Simulation summary

Compound, Symmetry, Theory, Density of states at the Fermi energy [per eV per atom]
Sr₂Ag₃Sn₆, No. 189, r²SCAN, 0.36